Computed values

compound; symmetry; system; theory; density of states at the Fermi level [states/eV per atom]; spin polarisation near the Fermi level [%]; largest spin moment on one atom [μB]
CuFe7C2; P4/mmm; biaxially strained by -1% in the (001) plane; GGA-PBE; 0.531; -26.80; 2.906